Simulation summary

Calculations on monoclinic Ni$_5$Te$_2$O$_{12}$ (C2, No. 5) with r2SCAN+U yield an O 2p PDOS per atom integrated over occupied states of 5.0 and a barycentre of the filled part of the O 2p band referenced to the valence band edge E$_v$ of -3.46 eV.
With r2SCAN, we obtain for cubic Fe$_2$TaGa (Fm-3m, No. 225) a Fe 3d PDOS per atom integrated over occupied states of 6.8, a centre of gravity of the occupied Fe 3d states with respect to the Fermi energy of -2.01 eV, a Ta 5d PDOS per atom integrated over occupied states of 4.1, a centre of gravity of the occupied Ta 5d states with respect to the Fermi energy of -2.57 eV, a Ga 4s PDOS per atom integrated over occupied states of 1.1 and a centre of gravity of the occupied Ga 4s states with respect to the Fermi energy of -7.66 eV.